K2Sc6Se6S3 (space group P2/m), (102) surface
functional: r²SCAN
surface energy σ: 0.54 J/m2

LaCu3 (space group Immm), (130) surface
functional: r2SCAN+rVV10
surface energy σ: 1.33 J/m2

SF6(0001) surface (space group P-3m1)
functional: r2SCAN+rVV10
surface energy σ: 0.11 J/m2

SnGe4(210) surface (space group I41/a)
functional: r2SCAN+rVV10
surface energy σ: 1.22 J/m2